Compound & Space group & Case & Method & Remark & Result \\
\hline
A-type lanthanum oxide & - & S(O) defect, site 1a, first shell 6 × La and 6 × O at 2.94 Å on average, μi = μi(elemental) & DFT-HSE06 & not checked against measurements & formation energy with the Fermi level at midgap 1.92 eV; most stable charge state with the Fermi level at midgap 0.00 e; charge-state 0 formation energy (EF at the VB maximum) 1.92 eV \\
zincblende Ge0.5Si0.5 & - & Zn(Ge) defect, Δμi = 0 for all elements, relative to the elemental phases & DFT-HSE06 & not checked against measurements & formation energy with the Fermi level at midgap 1.66 eV; most stable charge state with the Fermi level at midgap -1 e; charge-state 0 formation energy (EF at the VB maximum) 1.94 eV; charge-state -1 formation energy (EF at the VB maximum) 2.21 eV; charge-state -2 formation energy (EF at the VB maximum) 2.77 eV \\
zincblende boron phosphide & - & Cr(i) defect, Δμi = 0 for all elements, relative to the elemental phases & DFT-HSE06 & a lower state may be missing; a hybrid suits this metal reservoir poorly; not checked against measurements & formation energy with the Fermi level at midgap 4.43 eV; most stable charge state with the Fermi level at midgap 0.00 e; charge-state +2 formation energy (EF at the VB maximum) 3.56 eV; charge-state +1 formation energy (EF at the VB maximum) 3.65 eV; charge-state 0 formation energy (EF at the VB maximum) 4.43 eV \\
ordered In0.125Al0.875N & Cm & Hf(Al) defect, at the 4b lattice site of an ordered alloy, with 4 nitrogen neighbours averaging 1.89 Å from the site, atoms exchanged with the pure elemental phases & rev-vdW-DF2 with HSE06 band edges & a lower state may be missing; not checked against measurements & formation energy with the Fermi level at midgap 0.31 eV; most stable charge state with the Fermi level at midgap 1 e \\
β-silicon nitride & - & P(N) defect, 6h site, 3 Si neighbours, average bond length 1.74 Å, reservoirs at the elemental standard states & rev-vdW-DF2 with HSE06 band edges & not converged with the cell's size; not checked against measurements & formation energy with the Fermi level at midgap 4.87 eV; most stable charge state with the Fermi level at midgap 0.00 e \\
monoclinic hafnium oxide & P2_1/c & Co(Hf) defect, Δμi = 0 for all elements, relative to the elemental phases & rev-vdW-DF2 with HSE06 band edges & not checked against measurements & formation energy with the Fermi level at midgap 8.72 eV; most stable charge state with the Fermi level at midgap -2 e \\
rhombohedral barium titanate & - & Cl(i) defect, Δμi = 0 for all elements, relative to the elemental phases & DFT-HSE06 & a lower state may be missing; the guest may have taken a host atom's site; not checked against measurements & formation energy with the Fermi level at midgap 3.64 eV; most stable charge state with the Fermi level at midgap 1 e; charge-state +1 formation energy (EF at the VB maximum) 1.50 eV; charge-state -1 formation energy (EF at the VB maximum) 7.13 eV \\
rutile germanium dioxide & P4_2/mnm & H(O) defect, Δμi = 0 for all elements, relative to the elemental phases & r²SCAN with HSE06 band edges & not checked against measurements & formation energy with the Fermi level at midgap 3.37 eV; most stable charge state with the Fermi level at midgap 1 e \\
α-AlF3 & R-3c & interstitial N, with the pure elements as reservoirs & rev-vdW-DF2 with HSE06 band edges & a lower state may be missing; not checked against measurements & formation energy with the Fermi level at midgap 5.54 eV; most stable charge state with the Fermi level at midgap 0.00 e \\
sinoite (disilicon dinitride oxide) & - & As(i) defect, Δμi = 0 for all elements, relative to the elemental phases & DFT-HSE06 & a lower state may be missing; not checked against measurements & formation energy with the Fermi level at midgap 5.53 eV; most stable charge state with the Fermi level at midgap 1 e; charge-state +3 formation energy (EF at the VB maximum) 0.17 eV; charge-state +2 formation energy (EF at the VB maximum) 0.57 eV; charge-state +1 formation energy (EF at the VB maximum) 2.23 eV; charge-state 0 formation energy (EF at the VB maximum) 5.57 eV \\
ordered Hf0.5Zr0.5O2 & P-1 & Bi(Hf) defect, chemically ordered alloy, elemental reservoirs (Δμi = 0 for all species) & rev-vdW-DF2 with HSE06 band edges & not checked against measurements & formation energy with the Fermi level at midgap 7.83 eV; most stable charge state with the Fermi level at midgap -1 e \\
2H-molybdenum disulfide & P6_3/mmc & Li(Mo) defect, Δμi = 0 for all elements, relative to the elemental phases & DFT-HSE06 & a hybrid suits this metal reservoir poorly; not checked against measurements & formation energy with the Fermi level at midgap 4.50 eV; most stable charge state with the Fermi level at midgap -1 e; charge-state 0 formation energy (EF at the VB maximum) 5.10 eV; charge-state -1 formation energy (EF at the VB maximum) 5.23 eV \\
cubic Sc2O3 & Ia-3 & Mg on Sc's site, on the 24d site with 6 O neighbours at a mean 2.12 Å, with the pure elements as reservoirs & rev-vdW-DF2 with HSE06 band edges & not checked against measurements & formation energy with the Fermi level at midgap 2.93 eV; most stable charge state with the Fermi level at midgap -1 e \\
cubic boron arsenide & - & Si(i) defect, Δμi = 0 for all elements, relative to the elemental phases & r²SCAN with HSE06 band edges & a lower state may be missing; not checked against measurements & formation energy with the Fermi level at midgap 7.96 eV; most stable charge state with the Fermi level at midgap 2 e \\
wurtzite ZnO & P63mc & interstitial Mg, with the pure elements as reservoirs & r²SCAN with HSE06 band edges & a lower state may be missing; not checked against measurements & formation energy with the Fermi level at midgap -1.91 eV; most stable charge state with the Fermi level at midgap 2 e \\
aluminum nitride & - & O(i) defect, Δμi = 0 for all elements, relative to the elemental phases & rev-vdW-DF2 with HSE06 band edges & a lower state may be missing; not checked against measurements & formation energy with the Fermi level at midgap 1.37 eV; most stable charge state with the Fermi level at midgap 0.00 e \\